{"compound": "BiCCe3", "space_group": "Pm-3m", "method": "r2SCAN+rVV10", "remark": "the magnetic order is undecided", "largest atom-resolved magnetic moment [μB]": 0.78, "magnetization [T]": 0.27, "Fermi-level spin polarization magnitude [%]": 49, "energy gain of the FM state over the most stable alternative spin configuration [meV per magnetic atom]": 2.7}
{"compound": "Al10Gd12Mg3O48Si6", "space_group": "P1", "method": "DFT (r2SCAN)", "ΔEf [eV/atom]": -3.43}
{"compound": "Pd7Se4", "space_group": "P21212", "method": "DFT (r2SCAN)", "net spin moment [μ_B/atom]": 0.00}
{"compound": "TbMoSi", "space_group": "Pmmn", "method": "DFT-PBEsol", "K0 [GPa]": 120}
{"compound": "mercury polonide", "space_group": "F-43m", "method": "r2SCAN+rVV10", "density [g/cm^3]": 8.95, "formation energy with respect to competing phases [meV/atom]": 25, "cohesive energy [eV/atom]": 1.62, "total density of states (TDOS) at EF [per eV per atom]": 0.02, "experiment": "HgPo (halite type, Fm-3m): density 11.1 g/cm³"}
{"compound": "BeO2Zn", "space_group": "Pmc21", "method": "DFT (r2SCAN)", "ε∞ (r2SCAN)": 3.53}
{"compound": "Zr5CSb3", "space_group": "P63/mcm", "system": "(0001) surface", "method": "DFT-PBEsol", "work function φ [eV]": 3.35}
{"compound": "Au3BaPt2(21-30)", "space_group": "P6/mmm", "method": "DFT (r2SCAN)", "work function φ [eV]": 3.93}